Computed values

diamond-cubic Ge (Fd-3m), Hg on Ge's site, at the measured lattice, charge -1, spin 1/2, about Cs symmetry, nucleus: Ge with 4 Ge at 2.44 to 2.45 Å, 3.94 Å from the atom with the most spin by r2SCAN on HSE06 geometries (remark: probably depends on the cell's size; sensitive to the k-mesh; the isotropic part lacks core polarization) → isotropic ⁷³Ge hyperfine coupling a -5.02 MHz, axial ⁷³Ge hyperfine coupling b (A∥ = a + 2b) -1.53 MHz